Calculated properties

Crystal & Case & Theory & Remark & Result \\
\hline
a-Si$_3$N$_4$ surface bearing 4.3 NH$_2$ groups and 4.3 NH groups per nm² & reaction N-H* + HfCp(NMe2)3 → N-Hf(C5H5)(NMe2)2* + HNMe2 (HfCp(NMe2)3 = (cyclopentadienyl)tris(dimethylamido)hafnium) at a full inhibitor layer of butylamine (bound by BuNH2 → C4H11N*; 1.7 per nm²), in-plane cell area 1.16 nm² & r²SCAN+rVV10 & an unconfirmed saddle; one patch of a glass that a learned potential made; the slab has a lower form & reacting H-N distance at the transition state (shorter of two) 1.29 Å; reacting H-N distance at the transition state (longer of two) 1.31 Å; reacting Hf-N distance at the transition state (shorter of two) 2.27 Å; reacting Hf-N distance at the transition state (longer of two) 2.42 Å \\
amorphous HfO$_2$ film surface with an areal OH density of 6.7/nm² & reaction O-H* + HfCp(NMe2)3 → O-Hf(C5H5)(NMe2)2* + HNMe2 (HfCp(NMe2)3 = (cyclopentadienyl)tris(dimethylamido)hafnium) at a full inhibitor layer of trichloro(propyl)silane (bound by Si(nPr)Cl3 + H* → SiC3H7Cl2* + HCl; 2.5 per nm²), in-plane cell area 1.19 nm² & r²SCAN+rVV10 & a spectator ligand has slipped on or left its metal; an unconfirmed saddle; one patch of a glass that a learned potential made & reacting H-N distance at the transition state 1.31 Å; reacting Hf-O distance at the transition state 2.12 Å; reacting O-H distance at the transition state 1.20 Å; reacting Hf-N distance at the transition state 2.29 Å \\